Relaxed structures from a DFT study of the C vacancy at the C core of the Frank partial of vacancy type in SiC (P63mc)

They can include metastable forms and reference structures, such as a clean host or a free molecule. Learned potentials proposed many of the starting structures, and made any amorphous part.

The defect in the dipole's cell (C359Si360, charge -2), relaxed in r2SCAN:
719
Lattice="15.9459 -19.0004 0.0069 16.0182 19.0004 0.1043 0 0 12.3107" pbc="T T T"
C 15.937 -9.074 0.034
Si 14.178 -8.366 0.03
Si 19.472 -8.428 0.048
C 9.026 2.966 0.039
Si 7.116 5.774 0.04
C 7.125 7.677 0.047
C 14.195 -6.489 0.054
C 19.479 -6.542 0.068
Si 15.979 -5.926 0.067
Si 21.235 -5.859 0.071
C 16.027 -4.058 0.097
C 21.25 -3.996 0.087
C 10.723 -3.742 0.053
Si 17.79 -3.434 0.1
Si 12.55 -3.328 0.091
C 17.866 -1.563 0.13
C 12.721 -1.507 0.139
Si 16.123 -0.936 0.141
Si 21.349 -0.905 0.128
C 14.289 3.411 0.131
C 19.486 3.42 0.129
Si 10.752 3.779 0.103
Si 21.248 3.977 0.125
Si 16.027 4.055 0.126
C 10.703 5.633 0.085
C 21.275 5.844 0.1
C 16.01 5.931 0.105
Si 12.463 6.386 0.095
Si 17.771 6.569 0.103
C 12.472 8.264 0.082
C 17.769 8.464 0.089
Si 10.662 8.691 0.072
Si 15.993 9.08 0.085
Si 11.003 -0.86 0.228
C 11.12 0.939 0.195
C 16.115 0.93 0.16
C 21.251 0.919 0.232
Si 14.38 1.548 0.171
Si 19.524 1.547 0.176
Si 9.329 1.158 0.357
Si 6.461 0.312 1.342
C 4.56 -0.343 1.403
C 25.278 0.462 1.433
C 16.794 -16.753 1.491
C 18.625 -14.199 1.529
C 13.238 -14.039 1.516
Si 15.036 -13.49 1.526
Si 20.414 -13.514 1.549
C 15.046 -11.571 1.55
C 9.732 -11.103 1.53
Si 13.288 -10.825 1.545
C 7.946 -8.393 1.515
Si 11.515 -8.152 1.549
C 6.172 -5.669 1.497
Si 7.976 -5.204 1.496
C 8.021 -3.29 1.461
C 2.65 -2.893 1.472
Si 4.492 -2.288 1.456
Si 0.806 0.323 1.456
Si 27.191 0.527 1.528
C 6.359 2.333 1.476
Si 2.677 2.877 1.488
C 20.405 -11.583 1.572
Si 18.611 -10.994 1.564
C 18.599 -9.094 1.581
C 13.268 -8.934 1.562
C 23.925 -8.739 1.597
Si 16.83 -8.455 1.579
Si 22.119 -8.299 1.593
C 16.843 -6.566 1.603
C 22.117 -6.432 1.607
C 11.519 -6.275 1.568
Si 18.608 -5.932 1.61
Si 13.334 -5.828 1.595
Si 23.866 -5.703 1.601
C 18.643 -4.061 1.633
C 13.389 -3.98 1.636
C 23.842 -3.886 1.602
Si 15.172 -3.414 1.642
Si 20.393 -3.399 1.632
Si 9.872 -3.022 1.599
Si 25.492 -2.962 1.599
C 29.116 -2.931 1.584
Si 24.222 -1.085 1.563
C 30.908 -0.305 1.568
C 27.373 2.52 1.584
Si 29.191 3.023 1.596
Si 8.048 3.359 1.569
Si 23.878 3.788 1.588
C 8.026 5.261 1.582
C 23.934 5.641 1.602
C 13.37 5.843 1.639
C 18.639 5.93 1.644
Si 25.755 5.997 1.616
Si 9.777 6.111 1.616
Si 15.123 6.535 1.64
Si 20.416 6.501 1.637
C 9.799 7.994 1.61
Si 7.983 8.382 1.594
C 15.123 8.424 1.625
C 20.418 8.387 1.624
Si 23.995 8.717 1.62
Si 13.33 8.944 1.621
Si 18.658 9.076 1.625
C 13.321 10.846 1.606
C 18.646 10.978 1.613
Si 11.512 11.306 1.599
Si 22.208 11.419 1.615
Si 16.863 11.636 1.608
C 11.498 13.221 1.593
C 16.851 13.56 1.595
Si 13.22 14.094 1.59
Si 18.652 14.182 1.593
Si 14.98 16.758 1.576
C 15.263 -1.552 1.682
C 20.483 -1.542 1.663
C 10.103 -1.276 1.715
Si 13.522 -0.923 1.708
Si 18.723 -0.934 1.671
C 13.557 0.923 1.724
C 18.676 0.929 1.71
Si 11.814 1.495 1.746
Si 16.942 1.56 1.699
C 11.672 3.321 1.664
C 16.888 3.439 1.669
C 22.092 3.354 1.666
Si 13.399 3.987 1.665
Si 18.637 4.051 1.666
Si 22.174 1.498 1.801
Si 9.019 0.879 2.658
C 7.317 -0.325 2.898
Si 24.468 1.265 2.932
C 14.049 -16.692 3.026
Si 15.88 -16.1 3.033
C 8.829 -5.962 3.041
Si 5.334 -4.928 3.029
C 5.388 -2.967 3.006
Si 7.252 -2.432 2.98
C 1.737 -0.324 2.986
Si 3.595 0.305 2.962
C 3.601 2.239 3.021
Si 5.421 2.914 3.041
C 15.92 -14.174 3.06
Si 17.719 -13.557 3.071
Si 12.384 -13.301 3.059
C 17.721 -11.636 3.097
C 12.387 -11.387 3.08
Si 15.945 -10.97 3.093
Si 21.268 -10.882 3.119
Si 10.638 -10.575 3.072
C 15.937 -9.074 3.112
C 21.254 -8.993 3.127
C 10.601 -8.685 3.082
Si 14.178 -8.366 3.107
Si 19.474 -8.431 3.126
Si 24.8 -8.034 3.138
Si 8.846 -7.856 3.054
C 14.194 -6.489 3.131
C 19.481 -6.544 3.145
C 24.801 -6.164 3.139
Si 15.978 -5.927 3.144
Si 21.236 -5.86 3.148
Si 10.66 -5.587 3.113
Si 26.522 -5.257 3.138
Si 22.989 -3.308 3.14
C 26.493 -3.33 3.135
Si 28.162 -2.326 3.119
C 23.15 -1.416 3.124
C 28.076 -0.27 3.082
Si 29.968 0.354 3.104
C 8.935 2.825 3.103
C 24.704 3.094 3.111
Si 26.544 3.318 3.13
C 5.391 4.877 3.082
Si 7.128 5.748 3.128
Si 23.075 6.321 3.149
C 7.13 7.66 3.133
C 10.665 10.568 3.139
C 15.976 10.982 3.148
Si 14.176 11.555 3.143
Si 19.547 11.591 3.149
C 14.151 13.497 3.13
C 19.543 13.517 3.136
Si 15.934 14.19 3.13
C 15.912 16.119 3.116
Si 17.74 16.752 3.109
C 16.025 -4.058 3.175
C 21.251 -3.997 3.165
C 10.705 -3.742 3.17
Si 17.788 -3.434 3.177
Si 12.531 -3.33 3.183
C 17.861 -1.562 3.207
Si 16.117 -0.934 3.218
Si 21.35 -0.905 3.205
C 10.869 0.898 3.238
C 16.101 0.931 3.24
Si 14.36 1.545 3.249
C 14.282 3.408 3.208
C 19.487 3.421 3.207
Si 10.688 3.718 3.175
Si 21.249 3.978 3.202
Si 16.021 4.053 3.204
C 26.606 5.245 3.152
C 10.676 5.596 3.159
C 21.276 5.844 3.177
C 16.006 5.929 3.182
Si 12.447 6.368 3.171
Si 17.768 6.567 3.18
C 23.077 8.198 3.157
C 12.466 8.252 3.159
C 17.767 8.462 3.164
Si 10.66 8.685 3.15
Si 21.323 8.951 3.16
Si 15.991 9.077 3.162
C 21.307 10.843 3.152
C 12.654 -1.505 3.265
Si 10.897 -0.885 3.258
C 21.252 0.919 3.31
Si 19.525 1.548 3.254
Si 6.333 0.255 4.417
C 7.995 -3.341 4.536
C 2.632 -2.904 4.547
Si 4.464 -2.306 4.534
C 4.484 -0.358 4.498
Si 0.798 0.322 4.532
C 25.279 0.462 4.511
C 16.79 -16.754 4.568
C 18.624 -14.2 4.607
C 13.238 -14.039 4.593
Si 15.035 -13.491 4.603
Si 20.413 -13.517 4.628
C 15.046 -11.572 4.627
C 20.404 -11.586 4.649
C 9.732 -11.104 4.608
Si 18.611 -10.995 4.642
Si 13.289 -10.826 4.623
C 13.269 -8.936 4.64
C 7.945 -8.396 4.593
Si 11.515 -8.156 4.629
C 6.162 -5.685 4.574
Si 7.968 -5.238 4.562
Si 24.223 -1.085 4.64
C 30.904 -0.307 4.645
Si 27.191 0.527 4.605
C 6.335 2.279 4.592
Si 2.673 2.875 4.567
Si 8.047 3.244 4.65
C 18.6 -9.095 4.659
C 23.927 -8.744 4.674
Si 16.831 -8.455 4.657
Si 22.121 -8.302 4.671
C 16.844 -6.567 4.679
C 22.119 -6.435 4.684
C 11.521 -6.281 4.65
Si 18.609 -5.933 4.687
Si 13.336 -5.833 4.673
Si 23.866 -5.704 4.679
C 18.643 -4.062 4.709
C 13.393 -3.986 4.714
C 23.843 -3.887 4.679
Si 15.172 -3.414 4.718
Si 20.394 -3.399 4.709
Si 9.817 -3.05 4.71
Si 25.493 -2.963 4.676
C 29.114 -2.932 4.661
C 20.482 -1.542 4.739
Si 18.722 -0.933 4.746
C 27.373 2.52 4.662
Si 29.191 3.023 4.673
C 11.64 3.308 4.728
C 16.887 3.439 4.744
C 22.092 3.355 4.744
Si 23.879 3.788 4.666
Si 13.38 3.976 4.734
Si 18.636 4.051 4.742
C 8.037 5.192 4.668
C 23.934 5.641 4.68
C 13.359 5.834 4.714
C 18.638 5.929 4.721
Si 25.755 5.996 4.694
Si 9.773 6.087 4.694
Si 15.116 6.53 4.716
Si 20.416 6.5 4.714
C 9.799 7.979 4.688
Si 7.985 8.376 4.671
C 15.12 8.42 4.702
C 20.418 8.386 4.701
Si 23.994 8.715 4.698
Si 13.327 8.94 4.696
Si 18.656 9.073 4.7
C 13.32 10.842 4.682
C 18.643 10.973 4.686
Si 11.511 11.304 4.676
Si 22.202 11.408 4.691
Si 16.86 11.632 4.684
C 11.497 13.219 4.67
C 16.844 13.554 4.671
Si 13.219 14.092 4.667
Si 18.642 14.172 4.67
Si 14.977 16.756 4.652
C 15.257 -1.549 4.756
Si 13.517 -0.916 4.776
C 13.478 0.928 4.77
C 18.674 0.929 4.785
Si 11.694 1.484 4.778
Si 16.939 1.561 4.771
C 9.87 -1.22 4.903
Si 22.175 1.498 4.879
C 8.691 -0.325 5.405
C 7.244 -0.665 5.808
Si 7.141 -2.579 6.037
Si 3.559 0.3 6.043
Si 24.468 1.265 6.009
C 14.048 -16.693 6.104
Si 15.878 -16.101 6.112
C 15.919 -14.174 6.138
Si 17.717 -13.557 6.149
Si 12.384 -13.302 6.137
Si 8.847 -7.859 6.133
C 8.832 -5.962 6.119
Si 5.3 -4.972 6.107
C 5.318 -3.047 6.082
C 1.717 -0.328 6.069
C 3.586 2.236 6.103
Si 5.405 2.912 6.122
C 17.72 -11.637 6.174
C 12.387 -11.387 6.158
Si 15.945 -10.97 6.171
Si 21.269 -10.885 6.194
Si 10.638 -10.577 6.15
C 15.938 -9.075 6.189
C 21.255 -8.995 6.205
C 10.601 -8.687 6.161
Si 14.179 -8.368 6.184
Si 19.476 -8.432 6.203
Si 24.8 -8.035 6.214
C 14.196 -6.491 6.208
C 19.482 -6.545 6.222
C 24.802 -6.164 6.217
Si 15.98 -5.927 6.221
Si 21.236 -5.86 6.225
Si 10.662 -5.586 6.19
Si 26.522 -5.257 6.215
C 16.027 -4.058 6.25
C 21.252 -3.997 6.241
C 10.71 -3.728 6.245
Si 22.99 -3.308 6.217
C 26.493 -3.33 6.213
Si 28.162 -2.327 6.197
C 23.151 -1.417 6.201
C 28.075 -0.271 6.16
Si 29.966 0.353 6.183
C 8.976 2.857 6.241
C 24.703 3.094 6.189
Si 26.544 3.318 6.208
C 5.384 4.874 6.161
C 26.606 5.244 6.23
C 10.685 5.603 6.243
Si 7.127 5.734 6.195
Si 23.076 6.32 6.227
C 7.131 7.65 6.204
C 23.077 8.197 6.235
C 12.468 8.253 6.238
C 17.767 8.461 6.242
Si 10.66 8.682 6.226
Si 21.322 8.948 6.239
Si 15.991 9.075 6.238
C 10.665 10.566 6.215
C 21.303 10.839 6.231
C 15.975 10.98 6.225
Si 14.176 11.553 6.219
Si 19.535 11.576 6.227
C 14.149 13.494 6.208
C 19.519 13.49 6.213
Si 15.931 14.187 6.207
C 15.906 16.115 6.194
Si 17.73 16.747 6.188
Si 17.789 -3.433 6.253
Si 12.543 -3.339 6.258
C 17.861 -1.561 6.281
C 12.667 -1.513 6.325
Si 16.117 -0.933 6.289
Si 21.351 -0.905 6.281
C 16.085 0.933 6.3
Si 14.337 1.546 6.301
Si 19.526 1.548 6.327
C 14.274 3.409 6.276
C 19.487 3.421 6.283
Si 10.719 3.739 6.267
Si 21.249 3.978 6.279
Si 16.018 4.052 6.275
C 21.275 5.844 6.254
C 16.004 5.928 6.258
Si 12.452 6.372 6.25
Si 17.767 6.566 6.256
Si 10.949 -0.876 6.38
C 11.007 0.912 6.396
C 21.252 0.919 6.386
Si 9.199 1.024 6.536
Si 6.347 0.194 7.441
C 4.488 -0.372 7.547
C 16.787 -16.755 7.648
Si 7.971 -5.24 7.646
C 7.994 -3.341 7.606
C 2.624 -2.91 7.627
Si 4.452 -2.324 7.609
Si 0.792 0.321 7.614
C 25.277 0.462 7.589
C 6.348 2.277 7.647
Si 2.668 2.876 7.646
C 18.621 -14.2 7.685
C 13.238 -14.04 7.671
Si 15.035 -13.491 7.681
Si 20.41 -13.515 7.704
C 15.046 -11.572 7.705
C 20.403 -11.584 7.726
C 9.732 -11.106 7.686
Si 18.61 -10.994 7.719
Si 13.288 -10.826 7.701
C 18.6 -9.094 7.736
C 13.268 -8.935 7.717
C 23.926 -8.742 7.75
Si 16.831 -8.455 7.734
C 7.946 -8.395 7.672
Si 22.12 -8.3 7.748
Si 11.515 -8.154 7.706
C 11.522 -6.275 7.726
C 6.163 -5.688 7.651
C 29.113 -2.933 7.74
Si 24.222 -1.085 7.718
C 30.9 -0.308 7.725
Si 27.19 0.526 7.684
C 27.372 2.519 7.74
Si 23.878 3.788 7.744
Si 7.984 8.379 7.744
C 11.497 13.22 7.748
Si 13.219 14.092 7.745
Si 18.637 14.166 7.748
Si 14.975 16.755 7.732
C 16.845 -6.567 7.756
C 22.118 -6.433 7.762
Si 18.61 -5.933 7.763
Si 13.339 -5.834 7.75
Si 23.866 -5.703 7.756
C 18.645 -4.062 7.785
C 13.397 -3.985 7.79
C 23.842 -3.886 7.757
Si 15.179 -3.416 7.794
Si 20.395 -3.399 7.785
Si 9.816 -3.017 7.782
Si 25.492 -2.962 7.754
C 15.267 -1.553 7.829
C 20.485 -1.542 7.814
Si 18.726 -0.933 7.82
Si 16.939 1.561 7.837
Si 29.19 3.023 7.752
Si 8.037 3.303 7.762
C 11.671 3.323 7.816
C 16.887 3.439 7.816
C 22.091 3.354 7.821
Si 13.402 3.989 7.815
Si 18.637 4.051 7.817
C 8.031 5.219 7.753
C 23.934 5.64 7.758
C 13.369 5.843 7.794
C 18.638 5.93 7.798
Si 25.754 5.995 7.772
Si 9.778 6.098 7.775
Si 15.123 6.535 7.794
Si 20.416 6.5 7.792
C 9.798 7.985 7.766
C 15.123 8.423 7.781
C 20.418 8.385 7.78
Si 23.995 8.715 7.776
Si 13.329 8.943 7.774
Si 18.656 9.071 7.779
C 13.32 10.844 7.76
C 18.641 10.969 7.769
Si 11.512 11.304 7.753
Si 22.202 11.406 7.77
Si 16.859 11.63 7.763
C 16.84 13.552 7.75
Si 13.535 -0.916 7.854
C 13.548 0.927 7.866
C 18.673 0.929 7.855
Si 11.808 1.506 7.906
C 9.941 -1.183 7.969
Si 22.173 1.498 7.956
C 8.761 -0.084 8.249
C 7.295 -0.572 8.831
Si 7.186 -2.522 9.102
C 1.728 -0.327 9.144
Si 3.578 0.3 9.116
Si 24.466 1.265 9.088
C 14.047 -16.693 9.183
Si 15.878 -16.101 9.191
C 15.918 -14.174 9.216
Si 17.716 -13.556 9.227
Si 12.384 -13.301 9.214
C 12.387 -11.387 9.236
Si 15.945 -10.97 9.248
Si 10.637 -10.577 9.227
C 10.601 -8.687 9.237
Si 8.849 -7.855 9.212
C 8.835 -5.958 9.199
Si 5.315 -4.954 9.184
C 5.348 -3.012 9.156
C 28.075 -0.271 9.239
C 3.593 2.235 9.176
Si 5.413 2.907 9.194
C 5.386 4.877 9.233
C 17.72 -11.636 9.252
Si 21.265 -10.876 9.27
C 15.938 -9.075 9.267
C 21.252 -8.989 9.282
Si 14.18 -8.368 9.262
Si 19.473 -8.429 9.281
Si 24.8 -8.033 9.291
C 14.198 -6.491 9.285
C 19.48 -6.542 9.3
C 24.801 -6.163 9.294
Si 15.982 -5.928 9.298
Si 21.235 -5.859 9.303
Si 10.664 -5.575 9.265
Si 26.522 -5.257 9.293
C 16.032 -4.06 9.326
C 21.251 -3.996 9.319
C 10.71 -3.711 9.311
Si 17.794 -3.434 9.329
Si 12.548 -3.334 9.333
Si 22.989 -3.308 9.295
C 26.493 -3.329 9.291
Si 28.162 -2.327 9.276
C 23.15 -1.416 9.279
Si 29.967 0.353 9.263
C 8.994 2.876 9.321
C 24.703 3.094 9.267
Si 26.543 3.318 9.286
Si 10.738 3.753 9.349
C 26.605 5.244 9.308
C 10.69 5.614 9.322
Si 7.116 5.762 9.274
C 21.275 5.844 9.333
C 16.011 5.932 9.336
Si 23.075 6.32 9.305
Si 12.459 6.379 9.329
Si 17.771 6.568 9.335
C 7.126 7.668 9.278
C 23.077 8.198 9.314
C 12.47 8.259 9.316
C 17.769 8.462 9.321
Si 10.661 8.688 9.304
Si 21.322 8.949 9.318
Si 15.993 9.078 9.317
C 10.665 10.57 9.292
C 21.305 10.84 9.311
C 15.976 10.982 9.304
Si 14.176 11.555 9.298
Si 19.54 11.582 9.305
C 14.149 13.496 9.286
C 19.529 13.502 9.29
Si 15.931 14.188 9.287
C 15.908 16.116 9.274
Si 17.733 16.748 9.268
C 17.872 -1.564 9.356
C 12.69 -1.509 9.4
Si 16.133 -0.934 9.364
Si 21.349 -0.905 9.359
C 16.12 0.931 9.38
Si 19.522 1.547 9.404
Si 14.39 1.552 9.388
C 14.294 3.414 9.355
C 19.484 3.42 9.36
Si 21.248 3.977 9.357
Si 16.03 4.056 9.354
Si 10.978 -0.86 9.465
C 11.05 0.931 9.483
C 21.248 0.919 9.463
Si 9.233 1.038 9.646
Si 6.389 0.238 10.529
C 4.518 -0.355 10.622
C 16.791 -16.753 10.725
C 13.238 -14.039 10.749
C 7.946 -8.391 10.75
C 6.169 -5.676 10.729
Si 7.976 -5.222 10.724
C 8.005 -3.315 10.681
C 2.639 -2.901 10.704
Si 4.473 -2.305 10.688
Si 0.805 0.323 10.693
C 25.278 0.462 10.667
C 6.365 2.303 10.724
Si 2.673 2.876 10.722
C 18.623 -14.199 10.761
Si 15.035 -13.49 10.759
Si 20.41 -13.511 10.779
C 15.046 -11.571 10.783
C 20.403 -11.58 10.802
C 9.732 -11.104 10.763
Si 18.61 -10.993 10.796
Si 13.289 -10.825 10.778
C 18.598 -9.093 10.814
C 13.269 -8.935 10.794
C 23.925 -8.736 10.828
Si 16.83 -8.454 10.812
Si 22.118 -8.297 10.826
Si 11.516 -8.155 10.78
C 16.843 -6.566 10.835
C 22.117 -6.431 10.84
C 11.524 -6.28 10.795
Si 18.608 -5.932 10.842
Si 13.34 -5.833 10.826
Si 23.865 -5.703 10.834
C 23.842 -3.886 10.834
Si 25.492 -2.962 10.832
C 29.115 -2.931 10.818
Si 24.221 -1.085 10.796
C 30.907 -0.306 10.804
Si 27.19 0.527 10.762
C 27.372 2.52 10.818
Si 29.19 3.023 10.83
Si 8.054 3.352 10.826
Si 23.878 3.788 10.821
C 8.024 5.255 10.819
C 23.933 5.641 10.835
Si 25.754 5.996 10.85
C 9.798 7.996 10.843
Si 7.982 8.387 10.822
C 13.321 10.847 10.838
C 18.644 10.975 10.847
Si 11.512 11.307 10.832
Si 22.206 11.414 10.848
Si 16.861 11.634 10.841
C 11.498 13.221 10.826
C 16.846 13.556 10.828
Si 13.22 14.093 10.823
Si 18.645 14.174 10.826
Si 14.979 16.757 10.811
C 18.643 -4.061 10.865
C 13.402 -3.986 10.862
Si 15.183 -3.416 10.869
Si 20.394 -3.399 10.865
Si 9.827 -3.002 10.86
C 15.29 -1.555 10.9
C 20.484 -1.542 10.895
Si 13.566 -0.913 10.926
Si 18.724 -0.934 10.902
C 13.594 0.93 10.934
C 18.677 0.928 10.939
Si 16.945 1.56 10.926
C 11.696 3.339 10.889
C 16.888 3.439 10.899
C 22.09 3.354 10.899
Si 13.419 3.997 10.893
Si 18.638 4.051 10.898
C 13.378 5.85 10.871
C 18.639 5.93 10.877
Si 9.78 6.113 10.852
Si 15.129 6.539 10.872
Si 20.416 6.501 10.87
C 15.126 8.427 10.859
C 20.418 8.387 10.859
Si 23.995 8.718 10.854
Si 13.332 8.947 10.853
Si 18.657 9.075 10.858
C 9.959 -1.165 11.031
Si 11.869 1.524 10.973
Si 22.172 1.497 11.033
C 8.79 -0.049 11.34
C 7.326 -0.532 11.939
C 5.366 -2.996 12.235
Si 7.21 -2.494 12.191
C 1.747 -0.322 12.224
Si 3.61 0.308 12.199
Si 24.467 1.265 12.165
C 14.049 -16.692 12.26
Si 15.88 -16.1 12.268
C 15.92 -14.173 12.294
Si 17.719 -13.556 12.305
Si 12.384 -13.301 12.292
C 17.721 -11.636 12.33
C 12.387 -11.386 12.313
Si 15.945 -10.969 12.326
Si 21.264 -10.874 12.349
Si 10.637 -10.573 12.305
C 10.601 -8.682 12.314
Si 8.846 -7.849 12.29
C 8.832 -5.949 12.278
Si 10.667 -5.583 12.331
Si 5.324 -4.94 12.263
C 28.076 -0.27 12.316
Si 29.969 0.354 12.339
C 3.6 2.242 12.252
Si 5.414 2.925 12.264
C 24.703 3.094 12.344
C 5.386 4.888 12.307
Si 17.745 16.754 12.346
C 21.25 -8.987 12.36
Si 24.799 -8.032 12.37
C 24.801 -6.163 12.372
Si 26.522 -5.256 12.371
Si 22.989 -3.308 12.374
C 26.493 -3.329 12.369
Si 28.162 -2.326 12.353
C 23.15 -1.416 12.357
Si 26.543 3.318 12.363
C 26.605 5.245 12.386
Si 23.075 6.321 12.382
C 23.077 8.198 12.39
Si 21.323 8.953 12.395
C 10.665 10.572 12.371
C 21.307 10.846 12.388
C 15.977 10.984 12.383
Si 14.177 11.557 12.376
Si 19.544 11.588 12.383
C 14.152 13.498 12.364
C 19.537 13.51 12.368
Si 15.936 14.191 12.364
C 15.915 16.12 12.351
